compound & symmetry & theory & result \\
\hline
ordered Mg$_{1.5}$Zn$_{0.5}$Ag & #123 & r2SCAN+SOC & density of states within about 0.2 eV of the Fermi energy 0.284 states/eV per atom \\
Ir4Ga3Si & P4/mmm & DFT-r2SCAN & mean atomic volume 13.8 Å³ per atom \\